Simulation summary

| compound | space group | theory | result |
|---|---|---|---|
| Ir2FeNb | P4/mmm, no. 123 | r²SCAN | formation energy per atom -0.46 eV per atom |
| Sc6Ni2Ag | Immm | r²SCAN | width of the energy range where the principal components of Re ε differ in sign 0.00 eV; average imaginary part of the interband relative permittivity (800–2500 nm) 40 |
| Zn2(HPO3)2·5H2O | P-1, no. 2 | r²SCAN | closest H–O contact distance 0.97 Å; closest H–P contact distance 1.40 Å; closest P–O contact distance 1.50 Å; closest Zn–O contact distance 1.95 Å |
| Ta2NaTe4 | C2/m, no. 12 | r2SCAN+rVV10 | real part of the dielectric function at 633 nm 8.5; Im(ε) at 633 nm 7.0 |
| MnEuNH2 | P4/mmm, no. 123 | r²SCAN | closest Mn–H contact distance 1.82 Å; closest Mn–N contact distance 1.92 Å; closest Eu–N contact distance 2.58 Å |
| YMg6Zn2 | P4/mmm | r²SCAN | Y 4d orbital occupancy per atom 2.7; Y 4d-band center vs. E_F (occupied states) -1.47 eV; Zn 3d orbital occupancy per atom 10; Zn 3d-band center vs. E_F (occupied states) -7.40 eV |
| ordered Cu3Ta0.5Nb0.5Te4 | P-4m2, no. 115 | r2SCAN+rVV10 | B/G 1.52; P-wave velocity V_P 3.25 km/s; sound velocity v_T (shear mode) 1.92 km/s; average sound speed v_avg 2.13 km/s; Debye temperature 215 K; minimum lattice thermal conductivity 0.45 W/(m·K) |
| Os4UP12 | Im-3, no. 204 | r²SCAN | principal component of the electric field gradient at the phosphorus site -6.53 ×10²¹ V/m²; asymmetry parameter of the electric field gradient at P 0.45 |
| Au7Ca3Si2 | P2/m, no. 10 | r²SCAN | density of states at the Fermi energy including spin-orbit interaction 0.32 per eV per atom |
| Nb4AgP2S20 | C2/c, no. 15 | r2SCAN+rVV10 | average atomic basin volume of silver from Bader analysis 25.4 Å3; average atomic basin volume of niobium from Bader analysis 12.0 Å3; average atomic basin volume of phosphorus from Bader analysis 9.5 Å3; average atomic basin volume of sulfur from Bader analysis 25.5 Å3 |
| Sc2PdSn | P21/m | r²SCAN | density of states at the Fermi energy including spin-orbit interaction 0.29 per eV per atom |
| C24H24CuN6O8S2 | P-1 | HSE | maximum magnitude of the atomic-sphere moment μ(Cu) 0.74 Bohr magnetons |